DFT results

formula  system  functional  remark  result
a-SiO₂ (4.1 OH/nm²)  reaction O-[C3H9Si]* + Si(OH)(OtBu)3 → O-Si(OtBu)3* + [C3H9Si]OH (Si(OH)(OtBu)3 = tris(tert-butoxy)(hydroxy)silane) at a full inhibitor layer of (dimethylamino)trimethylsilane (bound by SiMe3(NMe2) + H* → SiC3H9* + C2H7N; 2.8 per nm²), 1.45 nm² cell, gas at 10 Pa  transition-state theory on r²SCAN+rVV10  not checked against measurements; from a constrained structure, not a true saddle; one patch of a glass that a learned potential made; the final products' energy is unknown; the slab has a lower form; with estimated vibrations  log10 of the net turnover frequency in s⁻¹ at 150 °C, neglecting competing reactions -38.1; log10 of the net turnover frequency in s⁻¹ at 250 °C, neglecting competing reactions -31.5; log10 of the net turnover frequency in s⁻¹ at 350 °C, neglecting competing reactions -26.9
amorphous HfO2 with 6.7 OH per nm², carrying the product of Ru(tmm)(CO)3 → Ru(tmm)(CO)2* + CO  reaction Ru(tmm)(CO)2* + H2 → RuH(CO)2(tmm·H)* (and then RuC6H8O2 leaves to the gas), 1.19 nm² cell, gas at 10 Pa  transition-state theory on optB88-vdW//r²SCAN+rVV10  not checked against measurements; one patch of a glass that a learned potential made  log10 of the first-order rate constant for reaction of the adsorbed species, in s⁻¹, at 250 °C 5.2
TiN(111), with a full layer of O in the places of the next N, and H on one O in three, carrying the product of O-H* + Ru(dmbd)(CO)3 → O-Ru(CO)3(dmbd·H)*  H2 adsorbed, 0.93 nm² cell  optB88-vdW//r²SCAN+rVV10  not checked against measurements; includes a rearrangement of the surface  E_ads of the molecule (negative = bound) -0.20 eV
Ru (0001), bare  reaction MoO2(acac)2 → MoO(acac)2* + O* (MoO2(acac)2 = bis(acetylacetonato)dioxomolybdenum), 1.57 nm² cell  rev-vdW-DF2//r²SCAN+rVV10  r2SCAN+rVV10 missed its lab check on barriers; a bond of the adsorbed molecule is much longer than in the gas; an unconfirmed saddle  transition-state energy relative to the adsorbed state 0.16 eV
Cu (111), bare  reaction [C4H9S]* + HfCp2Me2 → Me* + [C4H9S]Hf(C5H5)2Me (HfCp2Me2 = bis(cyclopentadienyl)dimethylhafnium) at a full inhibitor layer of butanethiol (bound by BuSH → C4H9S* + ½ H2; 6.1 per nm²), less one molecule per cell,, 1.48 nm² cell, gas at 10 Pa  transition-state theory on rev-vdW-DF2//r²SCAN+rVV10  not checked against measurements; a structure isn't fully relaxed; from a constrained structure, not a true saddle; with estimated vibrations  Arrhenius activation energy of the reaction from the adsorbed state at 250 °C 4.00 eV; log10 of the first-order rate constant for reaction of the adsorbed species, in s⁻¹, at 250 °C -26.5; log10 of the reaction probability per surface collision at 250 °C -40.5
W (110), bare  reaction MoCl5 → MoCl4* + Cl* at a full inhibitor layer of pinacolborane (bound by HBpin → BC6H12O2* + ½ H2; 2.7 per nm²), less one molecule per cell,, 1.48 nm² cell  rev-vdW-DF2//r²SCAN+rVV10  not checked against measurements; other bonds change too  reaction energy from the separated reactants to the adsorbed products -7.09 eV